Simulation summary

Pb3HgSe4 [R3m, no. 160]
functional: PET-OMAD-S (machine-learned potential)
formation energy: -0.3 eV/atom

ZrTi9Ge6 [Amm2, no. 38], -0.8% biaxial strain in the (010) plane
functional: GGA-PBEsol
volume: 16 Å³/atom